crystal; symmetry; functional; calculated E_gap [eV]
KTlMnSnI6; R3, #146; HSE; 2.16